Calculated properties

single F-for-O substitution in an amorphous InGaZnO$_{4}$ model obtained by cooling at 270 K ps⁻¹ by DFT-r2SCAN (remark: a learned potential made the glass; not checked against measurements; the sites that gave a value needn't be typical) -> SD over sites of the energy of incorporation from ½F$_{2}$ into an existing oxygen vacancy (charge 0 before, +1 after, Fermi level at the conduction band edge) 0.40 eV, SD over sites of the energy of incorporation from ½F$_{2}$ into an existing oxygen vacancy (charge +2 before, +1 after, Fermi level at the conduction band edge) 0.50 eV